Computed values

isotropic Eliashberg theory in PBEsol run on Ra2PbBi2 (Immm) finished: superconducting critical temperature Tc from the isotropic Eliashberg equations = 2.8 K
r2SCAN+rVV10 run on Sr2GaSnN (P21/m) finished: ρ_calc = 4.96 g/cm3, decomposition energy ΔEd (compound minus competing phases) = -13 meV per atom, cohesive energy per atom = 3.85 eV/atom, electronic density of states at the Fermi level N(EF) = 0.06 per eV per atom
r2SCAN run on LaNi2P2 (I4/mmm) finished: decomposition energy ΔEd (compound minus competing phases) = 20 meV per atom, cohesive energy per atom = 5.05 eV/atom, electronic density of states at the Fermi level N(EF) = 0.38 per eV per atom
r2SCAN run on Ag2SiP2 (I-42d) finished: r2SCAN electronic dielectric constant = 12.54